Simulation summary

With DFT-r2SCAN, we obtain for a neutral P vacancy in GdPtP (space group P-6m2) (P-rich) a formation energy of 3.5 eV.

With DFT-r2SCAN, we obtain for a neutral missing palladium atom (VPd) in cubic PdSbSe (space group P213) (Pd-rich) a formation energy of 1.6 eV.

Calculations on a neutral missing manganese atom (VMn) in triclinic Mn6Ga29 (space group P-1) (site 2i at 0.0 0.34 0.34, Mn-rich) with DFT-r2SCAN yield a formation energy of 1.2 eV.

Calculations on a neutral missing aluminum atom (VAl) in B82-Zr2Al (space group P63/mmc) (Al-rich) with DFT-r2SCAN yield a formation energy of 3.2 eV.

Calculations on a neutral missing niobium atom (VNb) in cubic Laves phase NbCo2 (Nb-rich) with DFT-r2SCAN yield a formation energy of 2.6 eV.

Calculations on a neutral missing oxygen atom (VO) in hexagonal yttrium scandate (YScO3) (space group P63cm) (site 4b at 1/3 2/3 0.25, O-rich) with DFT-r2SCAN yield a formation energy of 6.7 eV.

With r2SCAN+rVV10, we obtain for a neutral missing strontium atom (VSr) in orthorhombic strontium arsenide (Sr3As2) (space group Pnma) (site 4c at 0.37 0.25 0.94, Sr-rich) a formation energy of 3.8 eV.

Calculations on a neutral missing tin atom (VSn) in orthorhombic Rb6PtSn (space group Amm2) (Sn-rich) with DFT-r2SCAN (remark: Another defect let the crystal relax to a form that is 6 meV per atom lower, so the crystal may be unstable, though in a metal so small a gain may come from the sampling of k-points) yield a formation energy of 1.9 eV.